Computed values

- Li2VHO2 in P-3m1: r²SCAN shortest V–O distance 2.02 angstrom, shortest Li–H distance 2.03 angstrom
- trigonal Hf(HPO<sub>3</sub>)<sub>2</sub> in #147: r²SCAN+rVV10 shortest H–P distance 1.39 angstrom, shortest P–O distance 1.52 angstrom, shortest Hf–O distance 2.06 angstrom
- Pt3Ga2Ge in P21/m: r²SCAN shortest Pt–Ge distance 2.46 angstrom, shortest Pt–Ga distance 2.50 angstrom
- Ca2Pd2Au in Immm: r²SCAN shortest Pd–Pd distance 2.66 angstrom, shortest Pd–Au distance 2.73 angstrom, shortest Ca–Pd distance 2.91 angstrom
- tetragonal NaLiCu<sub>2</sub>I<sub>4</sub> in #121: r²SCAN+rVV10 shortest Cu–I distance 2.62 angstrom, shortest Li–I distance 2.74 angstrom, shortest Na–I distance 2.97 angstrom
- Rb3LaSc2Se6 in C2/m: r²SCAN+rVV10 shortest Sc–Se distance 2.76 angstrom, shortest La–Se distance 2.98 angstrom, shortest Rb–Se distance 3.30 angstrom
- Ca4Ag3Ge in R-3m: r²SCAN shortest Ca–Ag distance 3.10 angstrom, shortest Ca–Ge distance 3.13 angstrom
- monoclinic FePt<sub>3</sub>Ga in #15: r²SCAN shortest Fe–Pt distance 2.58 angstrom, shortest Pt–Ga distance 2.59 angstrom
- rhombohedral CoPd<sub>12</sub>Cu<sub>6</sub> in #148: r²SCAN shortest Pd–Cu distance 2.65 angstrom, shortest Pd–Pd distance 2.66 angstrom, shortest Co–Pd distance 2.71 angstrom
- monoclinic FeIr<sub>2</sub>Zn in #12: r²SCAN shortest Fe–Ir distance 2.60 angstrom, shortest Ir–Zn distance 2.62 angstrom
- orthorhombic Rh<sub>5</sub>PtAl<sub>6</sub> in #65: r²SCAN shortest Rh–Al distance 2.56 angstrom, shortest Pt–Al distance 2.62 angstrom
- monoclinic IrPdSb<sub>4</sub> in #14: r²SCAN shortest Ir–Sb distance 2.63 angstrom, shortest Pd–Sb distance 2.68 angstrom
- hexagonal V<sub>4</sub>ZnC<sub>3</sub> in #194: r²SCAN shortest V–C distance 1.97 angstrom, shortest V–Zn distance 2.73 angstrom
- Y2Pt4ZnSi3 in P-4m2: r²SCAN shortest Pt–Si distance 2.33 angstrom, shortest Pt–Zn distance 2.49 angstrom, shortest Y–Pt distance 3.14 angstrom
- RbHfSe3 in C2/m, no. 12: r²SCAN+rVV10 shortest Se–Se distance 2.34 angstrom, shortest Hf–Se distance 2.62 angstrom, shortest Rb–Se distance 3.33 angstrom
- ZrCuIn in P63mc: r²SCAN shortest Cu–In distance 2.62 angstrom, shortest Zr–Cu distance 2.80 angstrom
- rhombohedral SrBi<sub>2</sub>InO<sub>6</sub> in #146: r²SCAN shortest In–O distance 2.17 angstrom, shortest Bi–O distance 2.24 angstrom, shortest Sr–O distance 2.45 angstrom
- monoclinic Na<sub>3</sub>U<sub>2</sub>NpS<sub>6</sub> in #12: r²SCAN shortest U–S distance 2.82 angstrom, shortest Np–S distance 2.83 angstrom, shortest Na–S distance 2.93 angstrom
- CuClF4 in P2/c: r²SCAN+rVV10 shortest Cl–F distance 1.85 angstrom, shortest Cu–F distance 1.89 angstrom
- monoclinic Ca<sub>3</sub>Au<sub>3</sub>Zn in #12: r²SCAN shortest Au–Zn distance 2.55 angstrom, shortest Au–Au distance 2.83 angstrom, shortest Ca–Au distance 3.06 angstrom, shortest Ca–Zn distance 3.09 angstrom
- monoclinic La<sub>2</sub>Y<sub>3</sub>Au<sub>4</sub> in #14: r²SCAN shortest Y–Au distance 2.94 angstrom, shortest La–Au distance 3.19 angstrom
- tetragonal PaPtCuSi<sub>2</sub> in #119: r²SCAN shortest Si–Si distance 2.31 angstrom, shortest Cu–Si distance 2.43 angstrom, shortest Pt–Si distance 2.43 angstrom, shortest Pa–Si distance 3.09 angstrom
- K3TlBi2Se6 in C2/m: r²SCAN+rVV10 shortest Tl–Se distance 2.88 angstrom, shortest Bi–Se distance 2.95 angstrom, shortest K–Se distance 3.26 angstrom
- C7H5FO2 in P21/c: r²SCAN+rVV10 shortest H–O distance 1.02 angstrom, shortest C–H distance 1.08 angstrom, shortest C–O distance 1.24 angstrom, shortest C–F distance 1.35 angstrom, shortest C–C distance 1.38 angstrom
- tetragonal La<sub>2</sub>HfRh<sub>4</sub>Ge<sub>3</sub> in #115: r²SCAN shortest Rh–Ge distance 2.49 angstrom, shortest Hf–Rh distance 2.63 angstrom, shortest La–Ge distance 3.23 angstrom
- orthorhombic Ca<sub>2</sub>AuGe<sub>3</sub> in #70: r²SCAN shortest Ge–Ge distance 2.43 angstrom, shortest Au–Ge distance 2.47 angstrom, shortest Ca–Ge distance 3.19 angstrom
- PbMnNpO5 in P-1: r²SCAN+U shortest Np–O distance 1.95 angstrom, shortest Mn–O distance 2.02 angstrom, shortest Pb–O distance 2.34 angstrom
- triclinic IrICl<sub>2</sub> in #2: r²SCAN+rVV10 shortest Ir–Cl distance 2.35 angstrom, shortest Ir–I distance 2.62 angstrom
- C4H10Cl3N2O2U in P-1: r²SCAN+rVV10 shortest H–O distance 0.98 angstrom, shortest H–C distance 1.09 angstrom, shortest N–C distance 1.15 angstrom, shortest H–Cl distance 2.13 angstrom, shortest U–O distance 2.46 angstrom
- monoclinic C<sub>11</sub>H<sub>14</sub>N<sub>2</sub>O<sub>2</sub> in #15: r²SCAN+rVV10 shortest C–H distance 1.09 angstrom, shortest C–N distance 1.16 angstrom, shortest C–O distance 1.21 angstrom, shortest C–C distance 1.45 angstrom
- orthorhombic Ba<sub>2</sub>PtGe in #38: r²SCAN shortest Pt–Ge distance 2.51 angstrom, shortest Ba–Ge distance 3.25 angstrom, shortest Ba–Pt distance 3.31 angstrom
- Pd6AgAl in P4/mmm: r²SCAN shortest Pd–Al distance 2.69 angstrom, shortest Pd–Pd distance 2.69 angstrom, shortest Pd–Ag distance 2.80 angstrom